First-principles data

[HSE06] Ba2PbF6 (100) surface [Immm, no. 71], film thickness 6.4 Å: calculated smallest direct gap = 6.103 eV
[r2SCAN+SOC] Ti3Se4 [P6_3/m, no. 176], Ga-for-Ti substitution (Ga(Ti)), 8.33% Ga doping: DOS within ~0.4 eV of EF = 0.654 states/eV per atom
[HSE06] Ti3Pt4Si4 [C2/m, no. 12], neutral Ti monovacancy (V(Ti)) (14-fold site), 33-atom cell, μi = μi(pure element) (remark: doubtful: it includes the strain energy of another functional's geometry): formation enthalpy = 1.78 eV
[WC] MgYCuP2 (11-20) surface [P3m1, no. 156], film thickness 16.0 Å (remark: doubtful: it includes the strain energy of another functional's geometry): γ_surf = 1.24 J/m²
[HSE06] Li10Ga2SeS7 [Pm, no. 6], distant dopant pair: calculated widest DOS gap near the Fermi level EF = 3.795 eV, calculated HOMO-LUMO energy gap ΔEHL = 3.795 eV, pair binding energy (negative = bound) = -0.009 eV
[HSE06] TiPd6In [P4/mmm], neutral In-on-Ti antisite, 32-atom cell: DOS within ~0.4 eV of EF = 0.377 states/eV per atom
[HSE06] Ba3Au4Al4 [I-42m, no. 121], Sr-for-Ba substitution (Sr(Ba)), 1 in every 9 substituted: substitutional energy = -0.13 eV
[HSE06] Ge2Si (10-10) surface [P-3m1, no. 164], H-terminated 3.4 Å slab: centre-to-centre vertical distance between the film's highest and lowest atoms other than hydrogen = 2.270 Å, shortest distance between non-H atoms = 2.338 Å
[MACE-MPA-0 (machine-learned potential)] SrRuTeO6 [P312, no. 149], neutral O monovacancy (V(O)), 27-atom cell, μi = μi(pure element): formation enthalpy = 2.92 eV
[LDA] Ta2Co [I4/mcm, no. 140], Pb-for-Co substitution (Pb(Co)), 1 in every 8 substituted (remark: doubtful: it includes the strain energy of another functional's geometry): substitutional energy = 3.29 eV
[r2SCAN] Hf2PdGe2 (100) surface [P4/mbm, no. 127], film thickness 6.5 Å: γ_surf = 1.83 J/m²
[HSE06] Zn6S3Se2Te [P3m1, no. 156], neutral S monovacancy (V(S)) (site 3 of 3), calculated in a cell of 36 atoms: calculated widest DOS gap near the Fermi level EF = 1.051 eV, calculated HOMO-LUMO energy gap ΔEHL = 1.051 eV
[mBEEF] Ba2HgO2Br2 (010) surface [C2/m, no. 12], film thickness 8.5 Å: VBM depth below vacuum = 5.64 eV
[PBEsol] RuZn2Si, (10-10)-oriented slab, thickness t ≈ 10 Å (ordered-cell indices): work function φ = 4.40 eV
[PBEsol] BaSrZnP2 (100) surface [Cmc2_1, no. 36], film thickness 6.4 Å: electron affinity = 2.55 eV
[PBEsol] LaCoGeN (100) surface [P4/nmm, no. 129], film thickness 9.6 Å: γ_surf = 1.62 J/m²